{"formula": "reaction RhCp(CO)2* → RhCp(CO)* + CO* on Rh(111) precovered with 5.7 CO per nm²", "case": "A = 1.57 nm²", "xc": "RPBE//rev-vdW-DF2", "activation barrier relative to the adsorbed reactant [eV]": 0.00, "ETS − E(gas-phase reactant) [eV]": -1.11}
{"formula": "the reaction HCOOH* → CHOH* + O* on Ru(0001) precovered with 1.3 hfac per nm²", "case": "1.59 nm² cell, hfac: hexafluoroacetylacetonate", "xc": "optB88-vdW//rev-vdW-DF2", "remark": "the same calculation in rev-vdW-DF2 missed its lab check on clean surfaces' barriers; an adsorbed state may be short-lived", "activation barrier relative to the adsorbed reactant [eV]": 0.96}